niobium tin platinum sulfide NbSnPtS₆ (P3m1) by rev-vdW-DF2 -> V/N 20 Å^3/atom
Ruddlesden-Popper Ba₂SnO₄ (I4/mmm), -1% uniaxial strain along [110] by DFT (r2SCAN) -> CBM effective mass 0.39 m0
rubidium iron fluoride Rb₂FeF₅ (P4/mmm), -1.5% uniaxial strain along [001] by hybrid DFT (HSE06) -> largest single-site spin moment (m_max) 4.313 Bohr magnetons, energy relative to the unstrained structure 1.423 meV atom⁻¹, uniaxial stress (+ tensile, − compressive) -1.441 GPa; vs experiment: unstrained Rb2FeF5 (Pnma): ordered moment 3.4 μB (for Fe, extrapolated to low temperature, non-collinear, neutron diffraction)
delta-Al3Ni2 (P-3m1), +3% shear strain between [1-100] and [11-20] by EAM (force field) -> energy relative to the unstrained structure 1.731 meV atom⁻¹, shear component of the stress tensor 1.368 GPa